thiospinel FeIn2S4, alternating spin-up and spin-down (001) planes; HSE03; maximum local spin moment 3.345 μ_B
CoFe2O4 (Fd-3m); PBE+U; maximum local spin moment 4.330 μ_B